Calculations on B₂SeS₂ (P2₁/m, monoclinic) with r2SCAN+rVV10 yield a ΔHf of -0.34 eV/atom. With r2SCAN, we obtain for CuSi₄P₃ (Cm, monoclinic) an average volume per atom of 18.4 Å³ per atom. Calculations on Zr3O4S2 (Imm2) with HSE06 yield a computed band gap of 3.38 eV. Calculations on SrCaRh4As4 (P4/mmm) with r2SCAN yield a theoretical density of 7.26 g/cm3, an energy above the convex hull of competing phases of 13 meV atom⁻¹, a cohesive energy of 4.58 eV/atom and a density of states at the Fermi level of 0.64 per eV per atom. With HSEsol, we obtain for CaMgPoTe (I2₁2₁2₁, orthorhombic) a computed Eg^dir of 2.87 eV, a theoretical density of 4.23 g/cm3 and an energy above the convex hull of competing phases of 168 meV atom⁻¹. With r2SCAN+rVV10, we obtain for NaFeN (P4/nmm, tetragonal) a net spin moment of 0.00 μB per atom. Calculations on KFeGeO4 (P63) with r2SCAN yield a highest magnetic moment on any atom of 3.68 Bohr magnetons, a saturation magnetisation μ_0M_s of 0.00 T and a ferromagnetic stabilization energy relative to the lowest competing magnetic order of -19 meV per magnetic atom. Calculations on Sr₂BC₂N₂(CN) (Cm, monoclinic) with PBEsol yield a ΔHf of -0.27 eV/atom. With r2SCAN+U, we obtain for CuFe₂(AsO₄)₂(OH)₂ (P-1, triclinic) a theoretical density of 4.34 g/cm3 and an energy above the convex hull of competing phases of -22 meV atom⁻¹. With r2SCAN+U, we obtain for Mn₂NF (I-42d, tetragonal) an average volume per atom of 14.3 Å³ per atom. With DD-RSH-CAM with spin-orbit coupling, we obtain for ZnInGaS₄ (R3m, rhombohedral) a computed DD-RSH-CAM Eg(min. direct) − Eg(fundamental) of 0.00 eV. With HSE06, we obtain for Pd₂SiS₄ (P4/nmm, tetragonal) a computed Eg^dir of 2.17 eV. With r2SCAN+rVV10, we obtain for Si₆C₈N₃F₁₅ (P-3, trigonal) a modulus of elasticity in shear of 33 GPa and an elastic modulus (E) of 83 GPa. Calculations on Fe₂SiO₄F₂ (C2, monoclinic) with PBE yield a highest magnetic moment on any atom of 3.48 Bohr magnetons, a saturation magnetisation μ_0M_s of 0.00 T and a ferromagnetic stabilization energy relative to the lowest competing magnetic order of -130 meV per magnetic atom. Calculations on ordered Mg₀.₂₅Zn₀.₇₅Se (I-42m, tetragonal) with HSE06 yield a net spin moment of 0.00 μB per atom. Calculations on SrLu2PtO6 (P21) with PBE yield a net spin moment of 0.00 μB per atom. With r2SCAN+U, we obtain for LiMn₂O₂(AsO₄) (P-1, triclinic) a mean Li extraction potential from full to zero Li content of 3.89 V. With r2SCAN, we obtain for Cs2Sr8S9 (R-3m) an average volume per atom of 30.2 Å³ per atom. Calculations on Sr2CrCl6 (C2) with r2SCAN+U yield a theoretical density of 2.54 g/cm3 and an energy above the convex hull of competing phases of 53 meV atom⁻¹. Calculations on FeIF (P4₂/mmc, tetragonal) with r2SCAN+U yield a ΔHf of -1.45 eV/atom. Calculations on LuCrO₄ (I4₁/amd, tetragonal) with r2SCAN+U yield a net spin moment of 0.17 μB per atom. Calculations on La₂CI₂ (P-3m1, trigonal) with PBE yield a theoretical density of 5.17 g/cm3, an energy above the convex hull of competing phases of 209 meV atom⁻¹ and a cohesive energy of 4.66 eV/atom. With r2SCAN+U, we obtain for Na2VO3 (Fddd) an average volume per atom of 10.6 Å³ per atom. Calculations on Er₂CuCl₇ (C2, monoclinic) with vdW-DF3-opt2 yield an average volume per atom of 28.2 Å³ per atom.